{"compound": "InGaZnO4 (amorphous, low density, 4.75 g/cm³)", "system": "O atom (bonded to 1 In, 1 Ga and 1 Zn at 1.85 to 2.06 Å), pristine, quenched model 2", "method": "HSE06 on r2SCAN geometries", "remark": "such values missed their lab check; a learned potential made the glass", "¹⁷O quadrupole coupling C_Q (eQV_zz/h) [MHz]": 4.52}